DFT results

| crystal | case | theory | remark | IR intensity per cell with the field normal to the surface [km/mol] |
|---|---|---|---|---|
| bare Si(001)-2×1 | band of the umbrella of CH3 bonded to Si (one mode per cell) at the reacting site after the step SiH3CH3(g) → SiH2CH3* + H* (at neighbouring atoms of two dimers in one row (bare Ge and bare Ge)), 2.4 nm² cell | rev-vdW-DF2 | not checked against measurements; the product may have lower forms | 1.8 |
| α-cristobalite SiO₂(101) surface with 4.9 single silanol groups per nm² | band of the bend of OH bonded to Hf (2 modes per cell) at the reacting site before the step Hf-O-H* + SiH3(NiPr2) → Hf-O-SiH3* + HNiPr2 (earlier: HfCl4 binds at O-H and loses Cl as HCl, then H2O replaces the grafted group's Cl with OH, releasing HCl (three times)), 1.6 nm² cell | rev-vdW-DF2 | not checked against measurements; less sure, as it couples to atoms that were held | 4.1 |